compound  symmetry  case  experiment  method  remark  result
ZnMn3Te4  P-43m  -  -  PBEsol  -  average volume per atom 29.7 A^3/atom
aluminium sulphide  Cc  -  -  PBEsol  -  mean distance d_avg of the 4 nearest atoms from the Al site 2.270 angstrom
hexagonal pentamolybdenum trisilicide  -  -2% uniaxial strain along [0001]  unstrained Mo5Si3 (D8_8, P63/mcm): a = 7.27, c = 4.992 Å; unstrained Mo5Si3 (hexagonal, P63/mcm): density = 8.17 g/cm³ (stabilized by carbon)  r²SCAN  -  a 7.310 angstrom; lattice parameter c 4.942 angstrom; crystal density 8.189 g/cm^3; average nearest-neighbor distance ⟨d_NN⟩ 2.506 angstrom; minimum distance from Mo to its nearest neighbors 2.471 angstrom; distance from Mo to its farthest first-shell neighbor 3.086 angstrom
AlGaInScS6  R3  -0.5% biaxial strain in the (11-20) plane  -  PBE  -  theoretical band gap E_g 1.59 eV
Ga7InSe4S4  Cm  +1% uniaxial strain along [010]  -  PBE+D3  -  E_strained − E_unstrained 0.550 meV atom⁻¹; σ (uniaxial, tension positive) 0.729 GPa
Co3IrGeSi3  R3  +3% uniaxial strain along [11-20]  -  SevenNet-0 (machine-learned potential)  -  E_strained − E_unstrained 4.607 meV atom⁻¹; σ (uniaxial, tension positive) 3.897 GPa
ordered Ga0.75Al0.25N  P-43m  -1% uniaxial strain along [111]  -  PBE  -  ε(0) 10.1
zinc-blende SiGe  F-43m  +1% biaxial strain in the (001) plane  -  GW (G0W0 from LDA)  -  theoretical E_g (direct) 2.025 eV
Zn3CdTe4  P-43m  -  -  PET-MAD-S 1.6 (machine-learned potential)  -  longitudinal sound speed in the polycrystalline material 3.546 km s⁻¹; v_t (polycrystal) 1.880 km s⁻¹; Debye temperature from elastic constants 201.1 K
Zr2LaKSe6  P4/mmm  at 1.5 GPa  -  PET-OMat-S (machine-learned potential)  -  average volume per atom 28.0 A^3/atom
ordered W0.5Mo0.5S2  P-6m2  +0.75% biaxial strain in the (0001) plane  -  GFN1-xTB (tight binding)  doubtful: it relaxed to a cell whose proportions differ from the given one's by over 8%  average volume per atom 17.5 A^3/atom
Mo3WZrHf  R3m  -1.5% biaxial strain in the (0001) plane  -  r²SCAN  -  D(E) averaged from about 0.2 eV below to about 0.2 eV above E_F 0.463 states/eV per atom
lutetium orthoniobate  P-4m2  -  -  PBE  -  formation energy per atom -3.03 eV per atom
BiAuSe2  P3m1  -  -  revPBE+D3(BJ)  -  average volume per atom 27.5 A^3/atom
Be2PI  P3m1  -  -  PBE+D3(BJ)  without LO-TO splitting  highest phonon wavenumber at q = 0 (without LO–TO splitting) 687 cm⁻¹
GaAl2As3  Imm2  +1% biaxial strain in the (001) plane  -  PET-MAD-S 1.6 (machine-learned potential)  -  average volume per atom 23.1 A^3/atom
Sn2CuAg5  Pm  -  -  PBEsol  -  D(E) averaged from about 0.2 eV below to about 0.2 eV above E_F 0.262 states/eV per atom
Na3GaO3  C2/m  -  -  PBE  doubtful: it includes the strain energy of another functional's geometry  formation energy per atom -1.56 eV per atom
CoMnTl2Br6  P-3m1  +0.75% biaxial strain in the (0001) plane  -  PBE  -  net spin moment 0.79 Bohr magnetons per atom
Fe  Fm-3m  -  Fe (Im-3m): bulk modulus = 170 GPa (293 K)  AM05  -  bulk modulus K 316 GPa
ScLaB2O6  R-3  -1.5% uniaxial strain along [11-20]  -  MACE-MPA-0 (machine-learned potential)  -  average volume per atom 12.0 A^3/atom
SnHfSr2O6  C2/m  at 1.5 GPa  -  PBE  -  distance from Sn to its farthest first-shell neighbor 2.084 angstrom; dilatation ΔV/V -0.977 %
ZrMoCN  P3m1  -3% uniaxial strain along [0001]  -  PBEsol  doubtful  E_strained − E_unstrained 9.687 meV atom⁻¹
silver(I) chloride  Pm-3m  -  AgCl (Fm-3m): formation enthalpy = -127 kJ/mol (298 K)  r²SCAN  -  formation energy per atom -0.50 eV per atom
tetragonal lanthanum carbide  I4/mmm  -  -  PBEsol  -  minimum optical phonon frequency ω_min at the Γ point (imaginary modes negative) 289.2 cm⁻¹
CaSr2F6  Immm  -  -  PBE+D3  -  average volume per atom 15.4 A^3/atom
Ga2PBi  R3m  -  -  r²SCAN  -  D(E) averaged from about 0.2 eV below to about 0.2 eV above E_F 0.138 states/eV per atom
VKTe2  R3m  -  -  PBEsol  -  net spin moment 0.50 Bohr magnetons per atom
V2Ti4HfN7  R3m  -  -  optB88-vdW  -  D(E) averaged from about 0.4 eV below to about 0.4 eV above E_F 0.539 states/eV per atom
ordered Bi2S1.5Te1.5  -  2D sheet, +3% uniaxial strain in its plane, at right angles to a shortest lattice vector, other dimensions held  -  PBE  -  hole effective mass (harmonic mean over directions) 0.592 m_e
Mo2Hf2CN3  P-6m2  -  -  PBEsol  -  theoretical band gap E_g 0.00 eV
SiS2  P42/nmc  -  -  HSE06  -  theoretical band gap E_g 2.59 eV